Computed values

DFT-r2SCAN predicts that the titanium self-interstitial (Ti_i) in Al2Ti (Cmmm) (with lattice parameters ordered a < b) (remark: not checked against measurements; a lower path may exist; uses lower magnetic states in which it wasn't relaxed) has a ΔVm (b axis) of 0.9 Å^3, an attempt frequency for hops along the b axis (Vineyard theory) of 150 THz and a magnitude of the imaginary frequency at the saddle point along b of 2.2 THz.

DFT-r2SCAN gives Pt_Al-V_Al pair in Pt2Al3 (P-3m1) (remark: not checked against measurements; its lowest form is 2 × Al vacancy plus Pt interstitial; a lower path may exist) an activation volume of migration along the c axis of 2.8 Å^3, a Vineyard attempt frequency along c of 13 THz and a modulus of the saddle-point imaginary phonon frequency for c-axis migration of 4.6 THz.

DFT-r2SCAN gives Si on Ni's site paired with one Ni vacancy in Ni2Si (Pnma) (remark: not checked against measurements) a ΔVm along a of 3.9 Å^3, a Vineyard attempt frequency along a of 3.5 THz and an absolute value of the saddle-point imaginary phonon frequency for diffusion along a of 3.3 THz.

DFT-r2SCAN gives Nb_Al-V_Al pair in Al3Nb (I4/mmm) (D0_22 structure) (remark: not checked against measurements; uses lower magnetic states in which it wasn't relaxed) an activation volume of migration along the c axis of 1.0 Å^3, a Vineyard attempt frequency along c of 19 THz and a modulus of the saddle-point imaginary phonon frequency for c-axis migration of 3.4 THz.

DFT-r2SCAN gives Al_Cu-V_Cu pair in CuAl2 (I4/mcm) (remark: not checked against measurements) an activation volume of migration along the c axis of 1.5 Å^3, a Vineyard attempt frequency along c of 26 THz and a modulus of the saddle-point imaginary phonon frequency for c-axis migration of 3.3 THz.

DFT-r2SCAN predicts that the silicon vacancy (V_Si) in TiSi2 (Cmcm) (remark: not checked against measurements) has an activation volume of migration along the c axis of 1.1 Å^3, a Vineyard attempt frequency along c of 2.8 THz and a modulus of the saddle-point imaginary phonon frequency for c-axis migration of 3.6 THz.

DFT-r2SCAN predicts that Si_Rh-V_Rh pair in Rh2Si (Pnma) (remark: not checked against measurements) has a ΔVm (b axis) of 0.6 Å^3, an attempt frequency for hops along the b axis (Vineyard theory) of 12 THz and a magnitude of the imaginary frequency at the saddle point along b of 2.3 THz.

DFT-r2SCAN gives Si_Lu-V_Lu pair in LuSi (Cmcm) (remark: not checked against measurements; its lowest form is 2 × Lu vacancy plus Si interstitial; a lower path may exist) a ΔVm (b axis) of 5.6 Å^3, an attempt frequency for hops along the b axis (Vineyard theory) of 20 THz and a magnitude of the imaginary frequency at the saddle point along b of 2.1 THz.